Calculated properties

compound  symmetry  case  theory  average DOS within approximately ±0.2 eV of the Fermi level [states/eV per atom]
MoSi2-type PdZr2 (1 0 0) surface  I4/mmm  6.6 Å film  r2SCAN  0.827
trigonal V2ZrCN2 (11-20) surface  P3m1  6.1 Å film  PBEsol  0.512
TiHfCN  P4/mmm  (110) surface, 6.8 Å film  PBE  0.294
monoclinic Mo2W2Nb (0 1 0) surface  Cm  4.5 Å film  r2SCAN  1.088